Computed values

| formula | space group | case | theory | remark | calculated largest energy gap near the Fermi level [eV] |
|---|---|---|---|---|---|
| MnK₂GeF₆ | R3̄ | germanium-site silver, 1 of 4 replaced | HSE06 | doubtful: the run may have ended in a false, metastable or unconverged electronic or spin state | 3.738 |